compound  symmetry  system  theory  work function [eV]
TiAl₂  No. 59  (010) face, 3.7 Å film  DFT (r2SCAN)  3.76
NbW₂  No. 164  (10-10) face, 7.8 Å film  DFT (r2SCAN)  4.29
NbMoS₄  No. 8  nanosheet, 1 layer  DFT (LDA)  6.24
Zr₃SiN  No. 63  (100) face, 6.9 Å film  HSEsol  3.09
SrAuP  -  (100)-oriented film, about 8 Å thick (on the ordered crystal's own axes), with Hg for the outermost Au  DFT (PBEsol)  3.17
MgTi2C  P63/mmc  (10-10) surface, 13.3 Å film  hybrid DFT (HSE06)  3.12
Ag8Cu  P-31m  (0001) surface, 13.9 Å film  hybrid DFT (HSE06)  4.28
CaCo₂P₂  -  (100)-oriented film, about 8 Å thick (on the ordered crystal's own axes), with Mg for the outermost Ca  DFT (r2SCAN)  4.43
CoV  -  (110)-oriented film, about 10 Å thick, with Cu for the outermost Co  DFT (PBEsol)  4.82
Hf₃RhCo₂Al₃  -  (10-10)-oriented film, about 12 Å thick (on the ordered crystal's own axes), with Nb for the outermost Hf  WC  4.33
ThSe  -  (110) film, about 10 Å thick, with La for the outermost Th  hybrid DFT (HSE06)  1.66
TaW₂Mo  -  (010)-oriented film, about 11 Å thick (on the ordered crystal's own axes), with Ti for the outermost Mo  MS-PBEl  4.64